Formula  Space group  Theory  Remark  E_form [eV/atom]  lab value
tetragonal AlNi2Ti  No. 123  hybrid DFT (HSE06)  doubtful: it includes the strain energy of another functional's geometry  -0.52  -
tetragonal Zn2OsY3  No. 123  DFT-PBEsol  -  -0.29  -
BaLa2Cu  P4mm  DFT (r2SCAN)  -  0.03  -
tetragonal Al5In2As7  No. 119  r²SCAN+D4  doubtful: it includes the strain energy of another functional's geometry  -0.53  -
trigonal In6PAs4Sb  No. 156  PET-OMat-S (machine-learned potential)  -  -0.19  -
monoclinic InNa3P2O8  No. 12  r²SCAN+D3(BJ)-ATM  doubtful: it includes the strain energy of another functional's geometry  -2.41  -
cubic SnZnCu4  No. 216  PET-MAD-S 1.6 (machine-learned potential)  -  0.02  -
InVO4  Cmcm  DFT (LDA)  -  -2.28  -
LaHfAs2  R-3m  DFT (r2SCAN)  -  -1.48  -
hexagonal PtHfSi  No. 189  DFT-PBEsol  -  -1.12  -
triclinic BaB2ZrS3O3  No. 1  DFT (LDA)  doubtful: it includes the strain energy of another functional's geometry  -2.20  -
tetragonal CdAg2I4  No. 111  DFT (r2SCAN)  -  -0.63  -
orthorhombic NbTa2AsP2  No. 38  PET-OMAD-S (machine-learned potential)  -  -0.91  -
tetragonal ZnLiKSe2  No. 119  RPA@r²SCAN  -  -1.26  -
tetragonal InSbS2  No. 123  DFT (r2SCAN)  -  -0.22  -
orthorhombic In2Al2PAsSb2  No. 42  MS2  doubtful: it includes the strain energy of another functional's geometry  -0.24  -
rhombohedral InY2Se  No. 166  MS-PBEl  -  -1.17  -
tetragonal ScY2MgP  No. 123  DFT-PBEsol  -  -0.55  -
orthorhombic Ga9Mo2Ti  No. 69  DFT-PBEsol  -  -0.25  -
chalcopyrite CuGaSe2  I-42d  MS-B86bl  -  -0.41  formation enthalpy -316.6 kJ/mol
rhombohedral AgCaSeI  No. 166  vdW-DF3-opt1  -  -1.29  -
hexagonal V2CPb  No. 194  PET-OMat-S (machine-learned potential)  -  -0.21  -
MnNi5  P-6m2  DFT (r2SCAN)  -  0.05  -
hexagonal InHgSe  No. 187  TPSS  doubtful: it includes the strain energy of another functional's geometry  -0.23  -
PbCd2STe2  P3m1  DFT-PBEsol  -  -0.35  -
cubic TaIn3S4  No. 217  hybrid DFT (HSE06)  -  -0.63  -
cubic GaNiMo2  No. 216  r²SCAN-L  -  0.09  -
ZrS2  Fd-3m  DFT (r2SCAN)  -  -1.82  ZrS2 (hexagonal, P-3m1): formation enthalpy -577.4 kJ/mol, or -1.995 eV/atom (298 K)
monoclinic AlGa2Sb3  No. 8  SOGGA  -  -0.06  -
orthorhombic GaYLaGe  No. 38  MACE-MPA-0 (machine-learned potential)  -  -0.77  -
Zn7Se2S4Te  Cm  DFT-PBEsol  -  -0.70  -
SrAgZnGa  R3m  MACE-MPA-0 (machine-learned potential)  -  -0.28  -